Computed values

## CuAgCdSnS4 (space group I-4)
vdW-DF-cx results
formation energy: -0.5 eV/atom

## Y2Sc2InN5 (space group R3m)
vdW-DF2 results
formation energy: -1.4 eV/atom

## Rb2SeCl6 (space group Fm-3m)
PET-MAD-S 1.6 (machine-learned potential) results
formation energy: -1.3 eV/atom

## CuNiH3 (space group Pm-3m)
MS1 results
formation energy: 0.2 eV/atom

## Zr3Mo (space group P4/nmm)
MACE-MPA-0 (machine-learned potential) results
formation energy: 0.0 eV/atom

## SrAuZn2Ge (space group I4mm)
vdW-DF-C09 results
formation energy: -0.5 eV/atom

## InP2O4Br (space group P4/mmm)
MACE-MPA-0 (machine-learned potential) results
formation energy: -1.0 eV/atom

## LaTiAs2 (space group R-3m)
MACE-MPA-0 (machine-learned potential) results
formation energy: -1.1 eV/atom

## MnCu4In (space group F-43m)
DFT-r2SCAN results
formation energy: -0.1 eV/atom

## AlNbO4 (space group Cmmm)
SevenNet-l3i5+D3(BJ) (machine-learned potential) results
formation energy: -2.7 eV/atom

## NaMgCuF6 (space group P312)
DFT (LDA) results
formation energy: -2.6 eV/atom

## TiRhPdAg (space group Pmmm)
PET-MAD-S 1.6 (machine-learned potential) results
formation energy: -0.4 eV/atom

## LaScO3 (space group R-3)
r²SCAN+D3(BJ) results
formation energy: -3.7 eV/atom

## MgCd3Te2S2 (space group Fmm2)
DFT-PBEsol results
formation energy: -0.6 eV/atom

## ZrIrCu (space group Cmcm)
DFT-HSE06 results
formation energy: -0.7 eV/atom

## YGa2Ge2 (space group P-3m1)
DFT-HSE06 results
remark: doubtful: it includes the strain energy of another functional's geometry
formation energy: -0.4 eV/atom